compound & space group & system & theory & remark & result \\
\hline
Zr$_8$Ge$_2$C$_3$N$_3$ & No. 164 & neutral antisite C on the N sublattice (site 1 of 2), supercell size: 48 atoms & r²SCAN & - & density of states within about 0.4 eV of the Fermi level 0.280 states/eV per atom \\
trirutile nickel tantalate & - & Sc incorporated on the Ni sublattice, 1/4 substitution & PBEsol & doubtful: two programs disagree under PBEsol & computed widest gap near the Fermi level 0.679 eV; computed gap between filled and empty levels 0.000 eV \\